Computed values

According to BEEF-vdW, Sn3ZrS7Te (space group P3m1) (remark: doubtful: it relaxed to a cell whose proportions differ from the given one's by over 8%) has a heat of formation of -0.6 eV/atom.
At the DFT-LDA level, tetragonal Zr$_2$N$_2$O (space group #139) (remark: doubtful) shows a directional harmonic mean hole mass ⟨1/m$_h$*⟩⁻¹ of 0.740 m_e.
At the GGA-PBEsol level, orthorhombic ordered In$_{0.4}$Al$_{0.4}$Ga$_{0.2}$Sb$_{0.8}$As$_{0.2}$ (space group #44) shows an incompressibility of 51 GPa.
According to r²SCAN, AgPbSeI (space group R3m) has a calculated energy band gap of 1.5 eV.
At the PBEsol+DMFT level, trigonal ordered W$_{0.5}$Mo$_{0.5}$S$_{0.5}$Se$_{1.5}$ (space group #156) shows a max. long-lived d moment (PM state) of 0.036 Bohr magnetons and a largest instantaneous d-electron local moment of 1.744 Bohr magnetons.
According to HISS, cubic ordered Mg$_{0.25}$Zn$_{0.75}$O (space group #215) (remark: without LO-TO splitting) has a highest-frequency Γ mode without LO–TO splitting of 580 cm^-1.
At the GGA-PBEsol level, tetragonal Nb$_2$Si (space group #140) shows an out-of-plane (c-axis) ρλ product of 13.76 10⁻¹⁶ Ω m².
According to HSE, tetragonal BaPtSn$_3$ (space group #107) has a heat of formation of -0.8 eV/atom.
At the HLE17 level, trigonal Ca$_2$MgS$_3$ (space group #164) shows a directional harmonic mean hole mass ⟨1/m$_h$*⟩⁻¹ of 0.668 m_e.
According to GGA-PBEsol, YRuGa (space group P-62m) has a heat of formation of -0.5 eV/atom.
At the GGA-PBEsol level, trigonal CsCdBiCl$_6$ (space group #149) shows a C$_{33}$ of 13.20 GPa, a C$_{44}$ of 5.61 GPa, a Poisson's ratio (Hill) of 0.345, a longitudinal sound velocity v$_l$ (polycrystalline) of 2.404 km s⁻¹, an isotropic aggregate V$_S$ of 1.169 km s⁻¹ and an elastic Debye temperature θ$_D$ of 119.2 K.
According to r²SCAN, tetragonal Sc$_2$RuPt (space group #123) (remark: without LO-TO splitting) has a highest-frequency Γ mode without LO–TO splitting of 334 cm^-1.
At the HISS level, cubic In$_4$As$_3$N (space group #221) shows a volume per atom of 20 Å^3/atom.
At the r²SCAN level, tetragonal AcAgOS (space group #129) shows a lowest zone-center optical phonon frequency (negative if imaginary) of 36.79 cm^-1.
According to GGA-PBEsol, tetragonal SrPd$_2$SiAs (space group #107) (on the lattice of SrPd2SiP) (remark: without LO-TO splitting) has a highest-frequency Γ mode without LO–TO splitting of 367 cm^-1.
According to r²SCAN, monoclinic ordered Mg$_{0.5}$Cd$_{0.5}$Te (space group #6) has an average distance from Te to its 4 nearest neighbors of 2.844 angstrom.